Computed values

Formula	Space group	Functional	Longitudinal modulus, as AMSET was given it [GPa]
ordered In₀.₂₅Al₀.₇₅Sb	P-43m, #215	strained cells' stresses (r2SCAN+rVV10)	93